Simulation summary

formula & case & method & result \\
\hline
c-silicon & $\mathrm{Fe_{i}}$-$\mathrm{In_{Si}}$ associate, lowest-energy configuration for each charge state & r2SCAN & V$_{rel}$ (q = 0) 14.5 Å3; biaxial strain coefficient of the defect formation energy ((001) plane, tensile positive), lowest value over all orientations, charge state 0 -122 meV/%; biaxial strain coefficient of the defect formation energy ((001) plane, tensile positive), highest value over all orientations, charge state 0 -88 meV/%; rate of change of the formation energy with uniaxial-stress tensile strain along [110], q = 0, lowest value over orientations -59 meV/%; dE_f/dε for uniaxial stress ∥ [110] (ε > 0 in tension, q = 0, max. over orientations) -23 meV/% \\
zinc-blende indium phosphide & $\mathrm{Fe_{In}}$ center, lowest-energy configuration for each charge state & r2SCAN & V$_{rel}$ (q = 0) -13.5 Å3; slope of the defect formation energy versus biaxial strain in the (001) plane (tensile positive) for charge state 0 52 meV/%; strain derivative of the defect formation energy under uniaxial tension along [110], charge state 0 26 meV/% \\